## Al$_3$Ru$_2$ (I4/mmm, No. 139)
LDA results
cell volume per atom: 13.2 Å³/atom